Simulation summary

Q: What does DFT (PBEsol) give for Fr2PdH6 (Fm-3m) (at 4 GPa)?
A: The cell volume per atom is 16.8 Å³/atom.

Task: estimate the r2SCAN meta-GGA result for GaAlN2 (P-4m2).
Answer: cell volume per atom 10.9 Å³/atom

Q: What does DFT (PBEsol) give for Fe5Ni (P4/mmm) (ε_[001] = -3%, uniaxial) (remark: not the ground state)?
A: The cell volume per atom is 10.9 Å³/atom.

Task: estimate the DFT (PBEsol) result for NiCuAl (Cmcm) ((010)-plane biaxial strain: -2.4%).
Answer: cell volume per atom 11.3 Å³/atom

Task: estimate the rMS-RPBEl result for TiMo3CN3 (Pm-3m).
Answer: cell volume per atom 10.1 Å³/atom

Q: What does DFT (PBEsol) give for V2Co (I4/mcm)?
A: The cell volume per atom is 12.2 Å³/atom.

Q: What does DFT (PBEsol) give for BaPdO3 (P63mc)?
A: The cell volume per atom is 14.8 Å³/atom.

Task: estimate the PET-OMAD-S (machine-learned potential) result for Zr2MoRh (Fm-3m).
Answer: cell volume per atom 17.4 Å³/atom

Task: estimate the DFT (PBEsol) result for CdZn3S3Te (P3m1) (ε_[1-100] = -0.75%, uniaxial).
Answer: cell volume per atom 22.6 Å³/atom

Q: What does HSE06 hybrid DFT give for Ag2AsS3 (Imm2) (remark: doubtful: it relaxed to a cell whose proportions differ from the given one's by over 8%)?
A: The cell volume per atom is 23.1 Å³/atom.

Task: estimate the PET-OMAD-S (machine-learned potential) result for Ba2Ga2TaNbO10 (P-1) ((001)-plane biaxial strain: +2.4%).
Answer: cell volume per atom 14.7 Å³/atom

Task: estimate the MS-PBEl result for NbPt (P4/nmm).
Answer: cell volume per atom 16.3 Å³/atom